Calculated properties

crystal & space group & case & theory & remark & hole effective mass m$_{h}$* harmonically averaged over directions [mₑ] & experiment \\
\hline
lanthanum copper oxyselenide & P4/nmm & -1.5% biaxial strain in the (110) plane, other dimensions held & LDA (VWN) & - & 0.547 & LaCuOSe (P4/nmm): hole mass 1.6 m_e (film, 1.7e+21 carriers per cm³, Mg-doped, degenerate, Drude analysis with Hall data, free-carrier absorption) \\
β-tridymite SiO2 & P63/mmc & - & revPBE+D3(BJ) & doubtful & 1.458 & - \\
Mg$_{3}$CdZn$_{2}$S$_{6}$ (magnesium cadmium zinc sulfide) & Pm & - & r2SCAN & - & 0.634 & - \\
Al2Ga2PAs3 & R3m & - & PBEsol & - & 0.168 & - \\